Calculated properties

At the the study of adsorption in HSE06+D4 (starting from r2SCAN's structures) level, a tetragonal Cs3MnCl5(100) slab in No. 140 (slab: large) shows an adsorption energy of N2 by HSE06+D4 of -0.09 eV.